Calculated properties

Calculations on RuPdNi<sub>2</sub>Ge<sub>4</sub> (Pm) with PBE yield a formation energy of -0.3 eV per atom.
With PBE, we obtain for NaLiGe2 (Imm2) a formation energy of 0.1 eV per atom.
With PBEsol, we obtain for Sr<sub>3</sub>ReH<sub>7</sub> (P6<sub>3</sub>/mmc) a formation energy of -0.5 eV per atom.
With PBEsol, we obtain for CdZnGeO4 (Pmc21) a formation energy of -1.5 eV per atom.
With PET-OMat-S (machine-learned potential), we obtain for InAl3P2As2 (Fmm2) a formation energy of -0.5 eV per atom.
With optB88-vdW, we obtain for NiFe (P4mm) (Cmm2 symmetry before relaxation) (remark: doubtful: it includes the strain energy of another functional's geometry) a formation energy of 0.0 eV per atom.
Calculations on ordered Mg<sub>0.5</sub>Zn<sub>0.5</sub>O (P4/mmm) with PBE yield a formation energy of -2.0 eV per atom.
Calculations on Cu<sub>4</sub>In<sub>3</sub>AlO<sub>8</sub> (C2/m) with vdW-DF-cx (remark: doubtful: it includes the strain energy of another functional's geometry) yield a formation energy of -1.4 eV per atom.
With r²SCAN, we obtain for HfZrMo2O8 (C222) a formation energy of -2.8 eV per atom.
With PBE, we obtain for Nb<sub>6</sub>HgSn (Pm-3) a formation energy of 0.0 eV per atom.
Calculations on cubic Mg<sub>2</sub>Sn with PBE yield a formation energy of -0.2 eV per atom. Measurements on Mg2Sn (Fm-3m) find a formation enthalpy of -76.57 kJ/mol, or -0.2645 eV/atom (antifluorite, 300 K).
With PET-OMat-S (machine-learned potential), we obtain for PtTe (R-3m) a formation energy of -0.4 eV per atom.
With r²SCAN, we obtain for GeGa<sub>2</sub>Te<sub>4</sub> (R3m) (remark: doubtful: it includes the strain energy of another functional's geometry) a formation energy of -0.2 eV per atom.
With r2SCAN+D3(BJ), we obtain for TaW3S8 (Pmm2) a formation energy of -1.0 eV per atom.
With r2SCAN+D3(BJ), we obtain for Al<sub>3</sub>P<sub>2</sub>As (Cm) (remark: doubtful: it includes the strain energy of another functional's geometry) a formation energy of -0.7 eV per atom.
Calculations on Co2ZnC (Fm-3m) with MACE-MPA-0 (machine-learned potential) yield a formation energy of 0.8 eV per atom.
With PBEsol, we obtain for Sr2ZnReO6 (Fm-3m) a formation energy of -2.4 eV per atom.
Calculations on GdYSi<sub>4</sub> (I-4m2) with r²SCAN (remark: doubtful: it includes the strain energy of another functional's geometry) yield a formation energy of -0.6 eV per atom.
With rev-vdW-DF2, we obtain for WS<sub>3</sub> (P4/nmm) (remark: doubtful: it includes the strain energy of another functional's geometry) a formation energy of -0.1 eV per atom.
With rSCAN, we obtain for TiTa2Si6 (C222) (remark: doubtful: it includes the strain energy of another functional's geometry) a formation energy of -0.5 eV per atom.
Calculations on cubic Ti<sub>2</sub>C with PET-OMat-S (machine-learned potential) yield a formation energy of -0.7 eV per atom.
Calculations on MnCo6Pt (P4/mmm) with PBEsol (remark: doubtful) yield a formation energy of 0.0 eV per atom.
Calculations on Pb<sub>3</sub>HfZr<sub>2</sub>O<sub>9</sub> (P3m1) with MACE-MPA-0 (machine-learned potential) yield a formation energy of -2.6 eV per atom.
With r²SCAN, we obtain for Zr<sub>3</sub>TiO<sub>6</sub>Te<sub>2</sub> (Pm) a formation energy of -2.8 eV per atom.